Computed values

According to r2SCAN meta-GGA, a (001) slab of Ag2Se (space group No. 14) has an ionization energy of 5.31 eV.

At the r²SCAN+U+rVV10 level, a (100) slab of CuSe2O5 (space group No. 15) shows an ionization energy of 6.27 eV.

According to GW (G0W0@r²SCAN), In2Ga7AlAs10 (space group P1) (start: r²SCAN) has a theoretical VBM–CBM gap of 1.42 eV.

According to r2SCAN meta-GGA, SnNbS2 (space group No. 194) has a bulk modulus of 78 GPa.